First-principles data

compound	system	theory	remark	tr(ε∞)/3
P42/nmc-phase Hf0.5Zr0.5O2 with 12.5% Nb cation substitution compensated by vacancies on 3.12% of the cation sites	0 GPa, Zr14Hf13Nb4O64 quasirandom supercell, single configuration	DFT (r2SCAN)	not checked against measurements; the tetragonal cell is distorted, and is tetragonal only on average	5.02
cation–anion codoped Pca2₁ Hf0.5Zr0.5O2 (Ga on 6.25% of cation sites, F on 3.12% of anion sites)	0 GPa, Hf15Zr15Ga2O62F2 quasirandom supercell, single configuration	hybrid DFT (HSE06)	not checked against measurements	4.45